hydroxylated monoclinic HfO<sub>2</sub> (-111) facet with 2.3 terminal OH and 2.3 μ-OH groups per nm², C atom (in C6H17HfN3; bonded to 2 H, N and Hf) of the adsorbed product of the step O-Hf(NMe2)3* + O → O-Hf(NMe2)2(NMeCH2)* + OH (earlier: Hf(NMe2)4 binds at O-H and loses NMe2 as HNMe2), surface coverage 0.76 nm⁻² by r²SCAN on r²SCAN+rVV10 geometries (remark: the product may have lower forms) -> Bader charge of C (ground state) 0.27 e, local spin moment of C (ground state) 0.31 μB
hydroxylated α-Al<sub>2</sub>O<sub>3</sub>(0001) slab carrying 15.3 bridging OH groups per square nanometer of surface, C atom (in a molecule with no bond to the surface; bonded to 2 H and 2 C) of intact adsorbed (3-aminopropyl)triethoxysilane, surface coverage 0.73 nm⁻² by r²SCAN on r²SCAN+rVV10 geometries -> Bader charge of C (ground state) 0.05 e, Bader charge of C (with the core hole, counting its charge) -1.05 e, adsorbate's gain of Bader electrons with the core hole (which overstates the charge transfer) 0.07